First-principles data

Q: What does r2SCAN give for LaIrCuGe2 (space group I-4m2)?
A: The bulk modulus is 116 GPa.

Q: What does r2SCAN give for PdMg8 (space group #139)?
A: The bulk modulus is 46 GPa.

Q: What does r2SCAN give for CuPd5Se8 (space group F-43m)?
A: The bulk modulus is 92 GPa.

Task: estimate the r2SCAN result for GaCr3S6 (space group P3m1).
Answer: bulk modulus 76 GPa